r2SCAN+rVV10 gives KCuThSe2S [Cmcm] a field gradient Vzz (Se) of 12.3 ×10²¹ V/m², a field gradient's asymmetry (Se) of 0.18, a field gradient Vzz (S) of 6.11 ×10²¹ V/m², a field gradient's asymmetry (S) of 0.50, a quadrupole coupling size (S) of 10.3 MHz and a highest NQR line (S) of 5.33 MHz.

r²SCAN predicts that monoclinic NiRh5Ga6 [C2/m] has a field gradient Vzz (Ni) of 0.52 ×10²¹ V/m², a field gradient's asymmetry (Ni) of 0.64, a quadrupole coupling size (Ni) of 2.04 MHz and a highest NQR line (Ni) of 1.09 MHz.

r²SCAN predicts that hexagonal BaIr3Sn2 [P6/mmm] has a field gradient Vzz (Ba) of 4.93 ×10²¹ V/m², a field gradient's asymmetry (Ba) of 0.00, a quadrupole coupling size (Ba) of 28.1 MHz, a highest NQR line (Ba) of 14.1 MHz, a field gradient Vzz (Sn) of -14.8 ×10²¹ V/m² and a field gradient's asymmetry (Sn) of 0.00.

r2SCAN+U+rVV10 predicts that VF4 [Pnnm] has a field gradient Vzz (V) of -5.57 ×10²¹ V/m², a field gradient's asymmetry (V) of 0.59, a quadrupole coupling size (V) of 7.00 MHz and a highest NQR line (V) of 1.45 MHz.